DFT results

compound	space group	theory	electrons per atom (filled shells, H 1s)	band centre from the valence band top (filled shells, H 1s) [eV]	electrons per atom (filled shells, Br 4p)	band centre from the valence band top (filled shells, Br 4p) [eV]
C12H24Br8Fe3N24	P-3	r2SCAN+rVV10	0.6	-6.78	5.5	-2.55